DFT results

Compound; Symmetry; Case; Method; Remark; Result
monoclinic Mg3Pt6CoNi2; C2/m; -; PBEsol+SOC; -; "DOS near E_F (about ±0.4 eV) 0.868 states/eV per atom; largest atomic spin magnetic moment 1.795 μB; highest atom-resolved orbital moment m_L in absolute value 0.119 μB"
hexagonal KAuI2; P63/mmc; -; hybrid DFT (HSE06); -; calculated lowest direct band-gap energy E_dir 4.113 eV
Ag2HgSnS2TeSe; P1; -; MACE-MPA-0 (machine-learned potential); -; "G_VRH 10.83 GPa; VRH-averaged elastic modulus E 29.70 GPa; highest Γ-point phonon frequency of the simulation cell 277.1 cm-1; mixing energy relative to Ag2HgSnS2Se2 and Ag2HgSnS2Te2 in the C2 structure 1.234 meV/atom; Poisson's ratio (Hill) 0.372; polycrystalline longitudinal sound velocity 3.011 km s⁻¹"
tetragonal Ni2AuAg3; P4/mmm; -; optB88-vdW; -; atomic volume 15.3 A^3/atom
SiGe3; R3m; +3% biaxial strain in the (0001) plane, other dimensions held; GFN1-xTB (tight binding); -; frequency of the lowest Γ-point optical mode (negative values denote imaginary frequencies) 48.77 cm-1
orthorhombic MgLu2O4; Cmce; -; DD-PBE0; -; calculated lowest direct band-gap energy E_dir 6.123 eV
Pb3SeTe2; P-3m1; -; DFT (r2SCAN); -; formation energy per atom -0.56 eV/atom
Mn3FeRh2; P4/mmm; -; DFT (r2SCAN); -; frequency of the lowest Γ-point optical mode (negative values denote imaginary frequencies) 114.4 cm-1
In2Au2Sn; P-3m1; -; DFT (r2SCAN); -; "isotropically averaged Drude plasma energy 8.104 eV; ab-plane unscreened plasma frequency 8.337 eV; c-axis Drude plasma frequency 7.618 eV; ρ_0λ averaged over transport directions 9.452 10⁻¹⁶ Ω m²; product of resistivity and electron mean free path in the ab plane 8.964 10⁻¹⁶ Ω m²; product of resistivity and electron mean free path along the c direction 10.61 10⁻¹⁶ Ω m²"
tetragonal Hg5S4Te; I-4m2; -; Stillinger-Weber (force field); without LO-TO splitting; highest optical phonon frequency at Γ 345 cm-1
tetragonal AgCu2; I4/mmm; -; DFT (PBEsol); -; "300 K lattice-scattering resistivity in the basal plane 2.402 μΩ cm; c-axis ρ_e-ph at 300 K 2.412 μΩ cm; electron-phonon mass enhancement parameter λ 0.150; mean free path l_e of conduction electrons at 300 K 33.04 nm"
LaAlTe2; Pm; -3.6% uniaxial strain along [001]; DFT (PBEsol); -; atomic volume 27.7 A^3/atom